DFT results

crystal, symmetry, case, functional, lattice constant a [Å], lattice constant c [Å], density [g/cm³], mean distance to the nearest neighbour [Å], shortest distance from N to its first shell of neighbours [Å], longest distance from N to its first shell of neighbours [Å]
ordered In0.5Al0.5N, R-3m, +0.5% (0001) biaxial strain, PBEsol, 3.091, 15.24, 6.709, 2.146, 2.097, 2.293